{"formula": "Ga₃PAs₂", "sg": "P3m1", "case": "ordered, space group P3m1, 17% unlike pairs", "xc": "PET-OMAD-S (machine-learned potential)", "total energy with respect to the P3m1 configuration with 33% unlike-atom pairs [meV/atom]": 0.108}
{"formula": "SrPbTi2O6", "sg": "P4/mmm", "case": "-2% biaxial strain in the (001) plane", "xc": "GGA-PBEsol", "hole eff. mass (directional harmonic avg.) [m_e]": 0.714}
{"formula": "CdMnS₂", "sg": "Cm", "xc": "GGA-PBEsol", "volumetric mass density [g/cm^3]": 4.213, "average distance from each atom to its closest neighbor [Å]": 2.417, "lattice parameter along the a axis [Å]": 13.30, "b-axis lattice constant [Å]": 4.028, "lattice parameter c [Å]": 6.920, "lattice parameter β (conventional cell) [degrees]": 100.1}
{"formula": "zinc-blende CdS", "sg": "F-43m", "case": "+1.5% biaxial strain in the (110) plane", "xc": "PBE0", "calculated smallest direct gap [eV]": 2.489, "experimental value": "unstrained CdS (cubic, F-43m): band gap 2.5 eV (direct)"}
{"formula": "TiN", "sg": "P6₃/mmc", "case": "uniaxial [11-20] strain of -1%", "xc": "MEAM (force field)", "E(ε) − E(0) [meV/atom]": 2.089, "axial stress under uniaxial loading (tensile positive) [GPa]": -7.000}
{"formula": "ordered Mo₀.₅W₀.₅", "sg": "P4/mmm", "xc": "AM05", "near-Fermi-level density of states (DOS, window half-width ≈ 0.2 eV) [states/eV per atom]": 0.796, "average band velocity magnitude at EF [10⁵ m/s]": 6.745}
{"formula": "Zr₂PtNi", "sg": "Amm2", "case": "(001) biaxial strain, ε = +1.5%", "xc": "GGA-PBEsol", "mean atomic volume [Å³ per atom]": 17.8}
{"formula": "TaMo2", "sg": "I4/mmm", "xc": "r²SCAN", "remark": "doubtful: it includes the strain energy of another functional's geometry", "E_f [eV/atom]": -0.18}
{"formula": "zinc-blende CdTe", "sg": "F-43m", "case": "-1.5% uniaxial strain along [111]", "xc": "GGA-PBE", "lattice parameter along the a axis [Å]": 6.604, "volumetric mass density [g/cm^3]": 5.536, "average distance from each atom to its closest neighbor [Å]": 2.851, "d_min(Te–first shell) [Å]": 2.851, "maximum distance from Te to its first-shell neighbors [Å]": 2.863, "mean transverse normal strain [%]": 0.421, "experimental value": "unstrained CdTe (cubic, F-43m): a = 6.481 Å, density 5.86 g/cm³"}
{"formula": "Pb₃Zr₂O₇", "sg": "I4/mmm", "case": "at a pressure of 12 GPa", "xc": "GGA-PBE", "calculated band-gap energy [eV]": 1.99}
{"formula": "Au₂PdSn", "sg": "P-6m2", "xc": "GGA-PBEsol", "ρλ along the c-axis [10⁻¹⁶ Ω m²]": 10.45}
{"formula": "Hg₄PbSiP₄", "sg": "Amm2", "case": "at a pressure of 3 GPa", "xc": "GGA-PBEsol", "volumetric mass density [g/cm^3]": 9.836, "average distance from each atom to its closest neighbor [Å]": 2.508, "d_min(P–first shell) [Å]": 2.322, "maximum distance from P to its first-shell neighbors [Å]": 2.322, "change in cell volume [%]": -15.41}
{"formula": "WMoB", "sg": "P3m1", "xc": "PET-OMat-S (machine-learned potential)", "B0 [GPa]": 261}
{"formula": "ScGa₂In₃N₆", "sg": "C2/m", "case": "uniaxial [001] strain of +1%", "xc": "mBJ", "hole eff. mass (directional harmonic avg.) [m_e]": 0.695}
{"formula": "MnPSe₃", "sg": "R-3", "xc": "LDA", "me* [m_e]": 1.55}
{"formula": "La4TlNiO8", "sg": "Cmmm", "xc": "PBE+U", "largest atomic spin magnetic moment [μ_B]": 1.630}
{"formula": "LuYNi4Si4", "sg": "C2/m", "case": "-0.75% biaxial strain in the (001) plane", "xc": "GGA-PBEsol", "maximum distance from Si to its first-shell neighbors [Å]": 2.365, "out-of-plane strain ε⊥ for the (001) orientation [%]": 0.561}
{"formula": "Cd₃S₂Se", "sg": "P3m1", "case": "under biaxial strain of +1.5% in the (0001) plane, other dimensions fixed", "xc": "GGA-PBE", "average distance from each atom to its closest neighbor [Å]": 2.609, "d_min(Cd–first shell) [Å]": 2.584, "maximum distance from Cd to its first-shell neighbors [Å]": 2.705}
{"formula": "MgZn₅S₃Se₃", "sg": "P3m1", "xc": "r²SCAN", "lattice parameter along the a axis [Å]": 3.941, "lattice parameter c [Å]": 19.33, "volumetric mass density [g/cm^3]": 4.371, "average distance from each atom to its closest neighbor [Å]": 2.374}
{"formula": "TaSiC₂", "sg": "P3m1", "xc": "GGA-PBEsol", "volumetric mass density [g/cm^3]": 7.950, "average distance from each atom to its closest neighbor [Å]": 1.960, "lattice parameter along the a axis [Å]": 3.214, "lattice parameter c [Å]": 10.88, "avg. NN distance at the Ta site (4 neighbors) [Å]": 2.062}
{"formula": "Co₃Ni₄Cu₃", "sg": "P3m1", "case": "(0001) biaxial strain, ε = +2%", "xc": "EAM (force field)", "E(ε) − E(0) [meV/atom]": 8.846, "mean biaxial stress (tension positive) [GPa]": 5.889}
{"formula": "B1 NaH", "case": "(001) biaxial strain, ε = -2.25%", "xc": "PBE+D4", "E(ε) − E(0) [meV/atom]": 2.656, "mean biaxial stress (tension positive) [GPa]": -1.361}
{"formula": "BaCd₂CSe", "sg": "P3m1", "case": "(0001) biaxial strain, ε = +1%", "xc": "GGA-PBE", "E(ε) − E(0) [meV/atom]": 1.268, "mean biaxial stress (tension positive) [GPa]": 0.865}
{"formula": "L12 NiAu3", "sg": "Pm-3m", "xc": "PET-OMat-S (machine-learned potential)", "longitudinal wave velocity of the polycrystalline aggregate [km/s]": 3.290, "transverse sound velocity vt of the polycrystalline aggregate [km/s]": 1.226, "Debye temperature from elastic constants [K]": 163.9}